First-principles data

r2SCAN predicts that β-Ga2O3 (space group C2/m) doped with 3.2×10²¹ cm⁻³ P (8.33% substitution on the Ga sublattice) (neutral charge state, periodic dopant images, 4 O nearest neighbours, cell held at the pristine r2SCAN lattice, point symmetry m (Cs)) (remark: not checked against measurements; another form is close in energy, and other methods may prefer it) has an εa, dopant-induced strain along a with the cell relaxed of 1.303 %, a relative change in the b lattice constant if the cell were allowed to relax of -0.838 %, a lattice strain normal to a and b if the cell were freed of 0.215 %, a relative change in lattice parameter per unit dopant concentration of 0.71 Å³ and a theoretical lattice-strain contribution to the doping-induced band gap change of -0.060 eV.